Computed values

According to r2SCAN meta-GGA, V6GaAl5 (Immm, #71) has a volume per atom of 14.5 Å³ per atom.
According to r2SCAN meta-GGA, Fr3Mg2F7 (I4/mmm, #139) has a volume per atom of 17.9 Å³ per atom.
At the r2SCAN meta-GGA level, Ce3Ni2Si4 (C2/m) shows a volume per atom of 19.7 Å³ per atom.
According to r2SCAN+rVV10, Tc(CO)3(OH)·H2O (I-4) has a volume per atom of 11.9 Å³ per atom.
At the r2SCAN meta-GGA level, Zr5Mn4Ga (Pmmm, #47) shows a volume per atom of 18.8 Å³ per atom.
According to r2SCAN meta-GGA, CaY3Mn4Si4 (P4mm, #99) has a volume per atom of 19.6 Å³ per atom.
At the r2SCAN meta-GGA level, NaBaCuO2 (P2/c, #13) shows a volume per atom of 16.8 Å³ per atom.
At the r2SCAN meta-GGA level, Na2Ba4Mo2O11 (Amm2, #38) shows a volume per atom of 15.5 Å³ per atom.